LuSc5Ru4Al2 in I4/mmm; OFR2 (remark: doubtful: it includes the strain energy of another functional's geometry); energy of mixing from Sc3Ru2Al and Lu3Ru2Al in the P4/mmm structure -1.877 meV/atom